HISS+SOC gives Ga2InAlO4F4 (Amm2, No. 38) a V/N of 12.0 Å³/atom.

r²SCAN predicts that Ga3AlRh6Fe2 (I4mm, No. 107) has a V/N of 13.4 Å³/atom.